{"compound": "diamond cubic Si", "space_group": "Fd-3m", "system": "As on Si's site next to a vacancy of Si, in its lowest form at each charge", "method": "r²SCAN", "remark": "the spin is unsure", "(0/1-) level relative to the valence band maximum [eV]": 0.60, "rate of change with pressure of E_T − E_V for the (0/-1) level [meV/GPa]": -45, "pressure coefficient of E_C − ε(0/-1) [meV/GPa]": 27}
{"compound": "tetragonal GeO2", "system": "sulfur substituting for oxygen, neutral defects, 1 × 10²⁰ cm⁻³, directionally averaged", "method": "r²SCAN + T-matrix and Boltzmann transport", "remark": "this method missed its lab check", "phonon thermal conductivity degradation (T = 300 K) [%]": 22, "added lattice thermal resistivity Δ(1/κ_L) at 300 K [m K/kW]": 5.2}
{"compound": "MoCl5 adsorbed on I-precovered (5.2 nm⁻²) Si-terminated Mo3Si(110)", "system": "1.35 nm² surface supercell", "method": "RPBE//rev-vdW-DF2", "remark": "the same calculation in rev-vdW-DF2 missed its lab check on clean surfaces; an adsorbed state may be short-lived; it may split as it lands; it binds differently on the clean surface", "adsorption energy penalty vs. the clean surface (positive = weaker binding) [eV]": 2.00}
{"compound": "amorphous InGaZnO4 (cooled at 270 K/ps)", "system": "Zn atom (bonded to 4 O; 2.62 Å from the defect) at interstitial H (charge +1; as a hydroxyl; nearest metals Ga at 2.4 Å, Zn at 2.5 Å, Zn at 2.6 Å, In at 2.9 Å and Zn at 2.9 Å)", "method": "LAK on r²SCAN geometries", "remark": "such values missed their lab check; a learned potential made the glass; includes a lasting rearrangement of the glass", "nuclear quadrupole coupling constant C_Q of ⁶⁷Zn [MHz]": 39.1}